{"compound": "Co4Pt2Cu", "space_group": "R-3m", "method": "PBEsol", "lowest zone-center optical phonon frequency (negative if imaginary) [1/cm]": 46.26}
{"compound": "Ba3Au2Ge4", "space_group": "C2/m, #12", "method": "PET-OMat-S (machine-learned potential)", "lowest zone-center optical phonon frequency (negative if imaginary) [1/cm]": 39.32}
{"compound": "V2FeNiSn2", "space_group": "I-42d, #122", "method": "r2SCAN", "lowest zone-center optical phonon frequency (negative if imaginary) [1/cm]": 82.13}
{"compound": "YTi2Co3", "space_group": "P4/mmm", "method": "PBEsol", "lowest zone-center optical phonon frequency (negative if imaginary) [1/cm]": 81.92}